{"compound": "triclinic C9H5N", "space_group": "P-1", "system": "+3% biaxial strain parallel to (010)", "method": "r²SCAN+D3(BJ)", "remark": "doubtful: the cell may not be fully relaxed", "calculated band gap [eV]": 3.08}
{"compound": "hexagonal PdCu6Ge", "space_group": "P-6m2", "method": "SevenNet-l3i5 (machine-learned potential)", "volume [Å³/atom]": 12.8}
{"compound": "K4Cu2AsSb", "space_group": "Amm2", "method": "revTPSS", "mean electron effective mass [m_e]": 0.37}
{"compound": "MnPd2Ga", "space_group": "I4/mmm", "method": "PBEsol", "net magnetic moment [μB/atom]": 1.02}
{"compound": "orthorhombic Mn2Ni3Au3", "space_group": "Pmmm", "method": "SOGGA11", "formation energy [eV/atom]": -0.16}
{"compound": "BaAg2Si", "space_group": "P63/mmc", "method": "HSEsol", "calculated band gap [eV]": 0.00}
{"compound": "orthorhombic Sr2Fe4GeP3", "space_group": "Amm2", "method": "PBEsol", "density of states within about 0.2 eV of the Fermi level [states/eV per atom]": 0.535}
{"compound": "monoclinic Li2CuPS4", "space_group": "Pc", "method": "PET-MAD-S 1.6 (machine-learned potential)", "bulk modulus [GPa]": 45}
{"compound": "In2S2Se", "space_group": "R-3m", "method": "r²SCAN+D4", "hole mass (harmonic mean over directions) [m_e]": 0.759}
{"compound": "Ga8PAs4Sb3", "space_group": "R3m", "method": "r²SCAN", "calculated band gap [eV]": 0.00}
{"compound": "hexagonal Nb6Sn2As", "space_group": "P-62m", "method": "PET-MAD-S 1.6 (machine-learned potential)", "shear modulus (Hill average) [GPa]": 57.73, "Young's modulus (Hill average) [GPa]": 152.6, "elastic constant C11 [GPa]": 220.1, "elastic constant C12 [GPa]": 107.7, "elastic constant C13 [GPa]": 114.4, "elastic constant C33 [GPa]": 176.2}
{"compound": "HfTi7O16", "space_group": "P1", "system": "+1% uniaxial strain along [001]", "method": "r²SCAN", "hole mass (harmonic mean over directions) [m_e]": 1.568, "energy relative to the unstrained cell [meV/atom]": 0.559, "uniaxial stress, positive in tension [GPa]": 1.780}